DFT results

According to one-shot HSE06 on r²SCAN+rVV10 orbitals and geometries, a free-standing (111) slab of polar orthorhombic (Pca21) HfO2 with 5 cation layers (polarization along c, 2 OH⁻ adsorbed on the positive surface and 2 H⁺ on the negative surface per 45 Å² cell) (remark: not checked against measurements; sensitive to the arrangement of H; the k-mesh can miss a band edge) has an ionisation potential at the positive polar surface of 6.37 eV, an ionization energy of the negative polar surface of 6.30 eV, an electron affinity (EA) on the face with positive polarisation charge of 0.94 eV, an E_vac − E_CBM at the negative polar face of 0.88 eV and a calculated bandgap (counting any surface states) of 5.43 eV.